- CMo (#187), point defect Ir_C: DFT-r2SCAN Ir Bader charge -0.70 e, magnetic moment on the Ir atom 0 μB, trace of the relaxation volume tensor 15.7 Å³, shortest iridium-molybdenum distance 2.31 Å, shortest iridium-carbon distance 2.33 Å
- CTa2 (#164), Ir_i migration: DFT-r2SCAN Bader atomic charge of iridium in the transition-state configuration -2.00 e, local magnetic moment on Ir in the transition state 0 μB, transition-state relaxation volume 23.8 Å³, nearest iridium-tantalum distance at the transition state 2.32 Å
- NNb (#187), Ir_i migration: DFT-r2SCAN Bader atomic charge of iridium in the transition-state configuration -0.67 e, local magnetic moment on Ir in the transition state 0 μB, transition-state relaxation volume 25.6 Å³, nearest iridium-nitrogen distance at the transition state 1.98 Å, nearest iridium-niobium distance at the transition state 2.24 Å